[PET-MAD, harmonic, on a structure that the potential relaxed and DFT didn't] Co2SrGeO6 in P6_3/m, hexagonal: lowest optical phonon at Γ (negative if imaginary) by a learned potential = 49 cm⁻¹, highest phonon at Γ without the LO shift by a learned potential = 665 cm⁻¹, lowest phonon among the waves that double the cell (negative if imaginary) by a learned potential = 32 cm⁻¹, most imaginary phonon (negative, or 0 if there is none) by a learned potential = 0 cm⁻¹, top of the phonon spectrum by a learned potential = 665 cm⁻¹, mean phonon frequency by a learned potential = 404 cm⁻¹
[PET-OMat, harmonic, on a structure that the potential relaxed and DFT didn't] La3B2 in P4/mbm, tetragonal: lowest optical phonon at Γ (negative if imaginary) by a learned potential = 16 cm⁻¹, highest phonon at Γ without the LO shift by a learned potential = 1003 cm⁻¹, lowest phonon among the waves that double the cell (negative if imaginary) by a learned potential = 8 cm⁻¹, most imaginary phonon (negative, or 0 if there is none) by a learned potential = 0 cm⁻¹, top of the phonon spectrum by a learned potential = 1003 cm⁻¹, mean phonon frequency by a learned potential = 278 cm⁻¹
[PET-MAD, harmonic, on a structure that the potential relaxed and DFT didn't] AlSc2BiTe5 in Pm, monoclinic: lowest optical phonon at Γ (negative if imaginary) by a learned potential = 7 cm⁻¹, highest phonon at Γ without the LO shift by a learned potential = 394 cm⁻¹, lowest phonon among the waves that double the cell (negative if imaginary) by a learned potential = 4 cm⁻¹, most imaginary phonon (negative, or 0 if there is none) by a learned potential = 0 cm⁻¹, top of the phonon spectrum by a learned potential = 394 cm⁻¹, mean phonon frequency by a learned potential = 131 cm⁻¹
[PET-MAD, harmonic, on a structure that the potential relaxed and DFT didn't] AlInSrO4 in Pnma, orthorhombic: lowest optical phonon at Γ (negative if imaginary) by a learned potential = 56 cm⁻¹, highest phonon at Γ without the LO shift by a learned potential = 780 cm⁻¹, lowest phonon among the waves that double the cell (negative if imaginary) by a learned potential = 38 cm⁻¹, most imaginary phonon (negative, or 0 if there is none) by a learned potential = 0 cm⁻¹, top of the phonon spectrum by a learned potential = 831 cm⁻¹, mean phonon frequency by a learned potential = 362 cm⁻¹
[PET-MAD, harmonic, on a structure that the potential relaxed and DFT didn't] WCoBO6 in C2, monoclinic: lowest optical phonon at Γ (negative if imaginary) by a learned potential = 14 cm⁻¹, highest phonon at Γ without the LO shift by a learned potential = 1550 cm⁻¹, lowest phonon among the waves that double the cell (negative if imaginary) by a learned potential = 4 cm⁻¹, most imaginary phonon (negative, or 0 if there is none) by a learned potential = 0 cm⁻¹, top of the phonon spectrum by a learned potential = 1557 cm⁻¹, mean phonon frequency by a learned potential = 485 cm⁻¹
[PET-OMat, harmonic, on a structure that the potential relaxed and DFT didn't] Ti2MnGeO6 in P-3, trigonal: lowest optical phonon at Γ (negative if imaginary) by a learned potential = 74 cm⁻¹, highest phonon at Γ without the LO shift by a learned potential = 701 cm⁻¹, lowest phonon among the waves that double the cell (negative if imaginary) by a learned potential = 40 cm⁻¹, most imaginary phonon (negative, or 0 if there is none) by a learned potential = 0 cm⁻¹, top of the phonon spectrum by a learned potential = 704 cm⁻¹, mean phonon frequency by a learned potential = 339 cm⁻¹
[PET-MAD, harmonic, on a structure that the potential relaxed and DFT didn't] Cu4TiAs2P2 in R-3m, rhombohedral: lowest optical phonon at Γ (negative if imaginary) by a learned potential = 31 cm⁻¹, highest phonon at Γ without the LO shift by a learned potential = 344 cm⁻¹, lowest phonon among the waves that double the cell (negative if imaginary) by a learned potential = 16 cm⁻¹, most imaginary phonon (negative, or 0 if there is none) by a learned potential = 0 cm⁻¹, top of the phonon spectrum by a learned potential = 384 cm⁻¹, mean phonon frequency by a learned potential = 180 cm⁻¹
[PET-MAD, harmonic, on a structure that the potential relaxed and DFT didn't] Au5SbS4 in P-1: lowest optical phonon at Γ (negative if imaginary) by a learned potential = 14 cm⁻¹, highest phonon at Γ without the LO shift by a learned potential = 390 cm⁻¹, lowest phonon among the waves that double the cell (negative if imaginary) by a learned potential = 8 cm⁻¹, most imaginary phonon (negative, or 0 if there is none) by a learned potential = 0 cm⁻¹, top of the phonon spectrum by a learned potential = 391 cm⁻¹, mean phonon frequency by a learned potential = 160 cm⁻¹
[PET-MAD, harmonic, on a structure that the potential relaxed and DFT didn't] NbSc2O5 in Pnnm, orthorhombic: lowest optical phonon at Γ (negative if imaginary) by a learned potential = -128 cm⁻¹, highest phonon at Γ without the LO shift by a learned potential = 764 cm⁻¹, lowest phonon among the waves that double the cell (negative if imaginary) by a learned potential = -128 cm⁻¹, most imaginary phonon (negative, or 0 if there is none) by a learned potential = -128 cm⁻¹, top of the phonon spectrum by a learned potential = 764 cm⁻¹
[PET-MAD, harmonic, on a structure that the potential relaxed and DFT didn't] Bi4O5S in P2/c, monoclinic: lowest optical phonon at Γ (negative if imaginary) by a learned potential = -18 cm⁻¹, highest phonon at Γ without the LO shift by a learned potential = 577 cm⁻¹, lowest phonon among the waves that double the cell (negative if imaginary) by a learned potential = -22 cm⁻¹, most imaginary phonon (negative, or 0 if there is none) by a learned potential = -22 cm⁻¹, top of the phonon spectrum by a learned potential = 590 cm⁻¹
[PET-OMat, harmonic, on a structure that the potential relaxed and DFT didn't] BiRh in P2_13, cubic: lowest optical phonon at Γ (negative if imaginary) by a learned potential = 57 cm⁻¹, highest phonon at Γ without the LO shift by a learned potential = 124 cm⁻¹, lowest phonon among the waves that double the cell (negative if imaginary) by a learned potential = 30 cm⁻¹, most imaginary phonon (negative, or 0 if there is none) by a learned potential = 0 cm⁻¹, top of the phonon spectrum by a learned potential = 133 cm⁻¹, mean phonon frequency by a learned potential = 89 cm⁻¹
[PET-MAD, harmonic, on a structure that the potential relaxed and DFT didn't] NiSr3O4 in Immm, orthorhombic: lowest optical phonon at Γ (negative if imaginary) by a learned potential = 73 cm⁻¹, highest phonon at Γ without the LO shift by a learned potential = 574 cm⁻¹, lowest phonon among the waves that double the cell (negative if imaginary) by a learned potential = 60 cm⁻¹, most imaginary phonon (negative, or 0 if there is none) by a learned potential = 0 cm⁻¹, top of the phonon spectrum by a learned potential = 574 cm⁻¹, mean phonon frequency by a learned potential = 272 cm⁻¹
[PET-MAD, harmonic, on a structure that the potential relaxed and DFT didn't] IrZn2Sb in C2/m: lowest optical phonon at Γ (negative if imaginary) by a learned potential = -34 cm⁻¹, highest phonon at Γ without the LO shift by a learned potential = 266 cm⁻¹, lowest phonon among the waves that double the cell (negative if imaginary) by a learned potential = -34 cm⁻¹, most imaginary phonon (negative, or 0 if there is none) by a learned potential = -34 cm⁻¹, top of the phonon spectrum by a learned potential = 266 cm⁻¹
[PET-MAD, harmonic, on a structure that the potential relaxed and DFT didn't] MoBaS3 in P2_1/m, monoclinic: lowest optical phonon at Γ (negative if imaginary) by a learned potential = 10 cm⁻¹, highest phonon at Γ without the LO shift by a learned potential = 443 cm⁻¹, lowest phonon among the waves that double the cell (negative if imaginary) by a learned potential = 6 cm⁻¹, most imaginary phonon (negative, or 0 if there is none) by a learned potential = 0 cm⁻¹, top of the phonon spectrum by a learned potential = 443 cm⁻¹, mean phonon frequency by a learned potential = 214 cm⁻¹
[PET-MAD, harmonic, on a structure that the potential relaxed and DFT didn't] WOI2 in Pmmn, orthorhombic: lowest optical phonon at Γ (negative if imaginary) by a learned potential = 14 cm⁻¹, highest phonon at Γ without the LO shift by a learned potential = 490 cm⁻¹, lowest phonon among the waves that double the cell (negative if imaginary) by a learned potential = 9 cm⁻¹, most imaginary phonon (negative, or 0 if there is none) by a learned potential = 0 cm⁻¹, top of the phonon spectrum by a learned potential = 832 cm⁻¹, mean phonon frequency by a learned potential = 186 cm⁻¹
[PET-MAD, harmonic, on a structure that the potential relaxed and DFT didn't] TiIn2CaO6 in Pc, monoclinic: lowest optical phonon at Γ (negative if imaginary) by a learned potential = 39 cm⁻¹, highest phonon at Γ without the LO shift by a learned potential = 791 cm⁻¹, lowest phonon among the waves that double the cell (negative if imaginary) by a learned potential = 19 cm⁻¹, most imaginary phonon (negative, or 0 if there is none) by a learned potential = 0 cm⁻¹, top of the phonon spectrum by a learned potential = 810 cm⁻¹, mean phonon frequency by a learned potential = 341 cm⁻¹
[PET-MAD, harmonic, on a structure that the potential relaxed and DFT didn't] BeCd2O3 in Pca2_1, orthorhombic: lowest optical phonon at Γ (negative if imaginary) by a learned potential = 26 cm⁻¹, highest phonon at Γ without the LO shift by a learned potential = 967 cm⁻¹, lowest phonon among the waves that double the cell (negative if imaginary) by a learned potential = 13 cm⁻¹, most imaginary phonon (negative, or 0 if there is none) by a learned potential = 0 cm⁻¹, top of the phonon spectrum by a learned potential = 995 cm⁻¹, mean phonon frequency by a learned potential = 356 cm⁻¹
[PET-MAD, harmonic, on a structure that the potential relaxed and DFT didn't] BaCaSn2Sb4 in P21/m: lowest optical phonon at Γ (negative if imaginary) by a learned potential = 22 cm⁻¹, highest phonon at Γ without the LO shift by a learned potential = 186 cm⁻¹, lowest phonon among the waves that double the cell (negative if imaginary) by a learned potential = 11 cm⁻¹, most imaginary phonon (negative, or 0 if there is none) by a learned potential = 0 cm⁻¹, top of the phonon spectrum by a learned potential = 188 cm⁻¹, mean phonon frequency by a learned potential = 101 cm⁻¹
[PET-MAD, harmonic, on a structure that the potential relaxed and DFT didn't] InNiGe in P4/nmm, tetragonal: lowest optical phonon at Γ (negative if imaginary) by a learned potential = 91 cm⁻¹, highest phonon at Γ without the LO shift by a learned potential = 221 cm⁻¹, lowest phonon among the waves that double the cell (negative if imaginary) by a learned potential = 53 cm⁻¹, most imaginary phonon (negative, or 0 if there is none) by a learned potential = 0 cm⁻¹, top of the phonon spectrum by a learned potential = 236 cm⁻¹, mean phonon frequency by a learned potential = 148 cm⁻¹
[PET-MAD, harmonic, on a structure that the potential relaxed and DFT didn't] MoHfO5 in P-1, triclinic: lowest optical phonon at Γ (negative if imaginary) by a learned potential = 24 cm⁻¹, highest phonon at Γ without the LO shift by a learned potential = 977 cm⁻¹, lowest phonon among the waves that double the cell (negative if imaginary) by a learned potential = 10 cm⁻¹, most imaginary phonon (negative, or 0 if there is none) by a learned potential = 0 cm⁻¹, top of the phonon spectrum by a learned potential = 989 cm⁻¹, mean phonon frequency by a learned potential = 377 cm⁻¹
[PET-MAD, harmonic, on a structure that the potential relaxed and DFT didn't] CuGe3 in P-3m1, trigonal: lowest optical phonon at Γ (negative if imaginary) by a learned potential = 7 cm⁻¹, highest phonon at Γ without the LO shift by a learned potential = 287 cm⁻¹, lowest phonon among the waves that double the cell (negative if imaginary) by a learned potential = 3 cm⁻¹, most imaginary phonon (negative, or 0 if there is none) by a learned potential = 0 cm⁻¹, top of the phonon spectrum by a learned potential = 287 cm⁻¹, mean phonon frequency by a learned potential = 177 cm⁻¹
[PET-OMat, harmonic, on a structure that the potential relaxed and DFT didn't] TaGd2O5 in C2/m, monoclinic: lowest optical phonon at Γ (negative if imaginary) by a learned potential = 86 cm⁻¹, highest phonon at Γ without the LO shift by a learned potential = 696 cm⁻¹, lowest phonon among the waves that double the cell (negative if imaginary) by a learned potential = 45 cm⁻¹, most imaginary phonon (negative, or 0 if there is none) by a learned potential = 0 cm⁻¹, top of the phonon spectrum by a learned potential = 696 cm⁻¹, mean phonon frequency by a learned potential = 301 cm⁻¹
[PET-OMat, harmonic, on a structure that the potential relaxed and DFT didn't] Mg2Gd2O5 in P-3m1, trigonal: lowest optical phonon at Γ (negative if imaginary) by a learned potential = 14 cm⁻¹, highest phonon at Γ without the LO shift by a learned potential = 667 cm⁻¹, lowest phonon among the waves that double the cell (negative if imaginary) by a learned potential = 7 cm⁻¹, most imaginary phonon (negative, or 0 if there is none) by a learned potential = 0 cm⁻¹, top of the phonon spectrum by a learned potential = 667 cm⁻¹, mean phonon frequency by a learned potential = 315 cm⁻¹
[PET-MAD, harmonic, on a structure that the potential relaxed and DFT didn't] AlLaSiS5 in P2_1/c, monoclinic: lowest optical phonon at Γ (negative if imaginary) by a learned potential = 44 cm⁻¹, highest phonon at Γ without the LO shift by a learned potential = 549 cm⁻¹, lowest phonon among the waves that double the cell (negative if imaginary) by a learned potential = 34 cm⁻¹, most imaginary phonon (negative, or 0 if there is none) by a learned potential = 0 cm⁻¹, top of the phonon spectrum by a learned potential = 570 cm⁻¹, mean phonon frequency by a learned potential = 248 cm⁻¹